DFT results

[r²SCAN+rVV10] Sn(SH)I [C2/m, no. 12], 119Sn Mössbauer spectrum: tin isomer shift referenced to SnO2 or CaSnO3 = 3.77 mm/s, QS(Sn) = -0.79 mm/s, zz component of the Sn electric-field-gradient tensor in its principal axis system = 8.95 ×10²¹ V/m², tin electric field gradient (EFG) asymmetry parameter = 0.63
[r²SCAN+rVV10] Cs2PbNb6Br18 [R-3, no. 148]: cesium 5p occupation number per atom = 6.0, occupied Cs 5p band centre relative to the VBM = -8.36 eV, lead 6s occupation number per atom = 2.0, occupied Pb 6s band centre relative to the VBM = -7.42 eV, lead 6p occupation number per atom = 1.4, niobium 4d occupation number per atom = 4.0